We ran r²SCAN on YMgHg2 (Fm-3m) and found that its volume is 22.6 Å³ per atom.
When a mercury-on-aluminum substitution (HgAl) in chalcopyrite CuAlTe2 is calculated with a hydrogen-like model (on r²SCAN's band mass) (remark: a hydrogen-like estimate), the defect's acceptor level, above the valence-band top is 0.06 eV and the defect's deepest level, from the nearer band edge is 0.06 eV.
When a neutral vacancy on the oxygen sublattice (VO) in BiNiO(AsO4) (P-1) (O-rich regime) is calculated with r²SCAN+U, the formation energy is 2.68 eV.
We ran BEEF-vdW, on RPBE's structures on the (001) surface plane of Mn4Fe3Al (Pmmm) (slab: large) and found that its adsorption energy of H by BEEF-vdW is -0.42 eV, its adsorption energy of S by BEEF-vdW is -2.93 eV and its adsorption energy of H less that of S by BEEF-vdW is 2.51 eV.
We ran r²SCAN+rVV10 on La2Ti3O9 (C2/m) and found that its density is 5.40 g/cm³, its energy above competing phases is 28 meV/atom and its cohesive energy is 7.09 eV/atom.
When Bi2FeO6 (P321) is calculated with r²SCAN+U, the density is 8.14 g/cm³, the energy above competing phases is 42 meV/atom and the states at Fermi level is 0.19 per eV per atom.
When the (11-20) surface plane of CuSiAsTe (R3m) is calculated with r²SCAN+rVV10, the work function is 4.80 eV.
When Ni2Ge3O8 (C2/m) is calculated with HSE06, the calculated band gap is 4.15 eV.